PBE predicts that orthorhombic Pt<sub>2</sub>GeSi (space group Pmma) has a bulk modulus of 160 GPa.